DFT results

We ran r²SCAN on diffusion of interstitial sulfur in Al3Ru2 [No. 139] (highest saddle point along the three-dimensional migration path, S adjacent to 2 Al and 3 Ru) and found that its nearest S–Al separation is 2.08 Å, its nearest S–Ru separation is 2.08 Å, its distance from S to the nearest ideal Al lattice site is 1.52 Å and its S jump distance is 2.05 Å.